Compound & Space group & Method & Result & experiment \\
\hline
Ca$_2$AlCrO$_5$ & Ima2 & hybrid DFT (HSE06) & calculated smallest direct gap 4.51 eV & - \\
Li$_6$Nb$_2$O$_7$ & P-1 & hybrid DFT (HSE06) & calculated smallest direct gap 1.46 eV; calculated band gap with SOC 1.32 eV; calculated density 3.85 g/cm³; energy relative to competing phases 60 meV atom⁻¹ & - \\
calcite LuBO$_3$ & - & hybrid DFT (HSE06) & calculated smallest direct gap 7.28 eV; calculated density 6.83 g/cm³; energy relative to competing phases 18 meV atom⁻¹ & LuBO3 (phase not stated): density = 6.9 g/cm³ \\
stannite Cu$_2$BeSnS$_4$ & - & hybrid DFT (HSE06) & calculated smallest direct gap 1.16 eV & - \\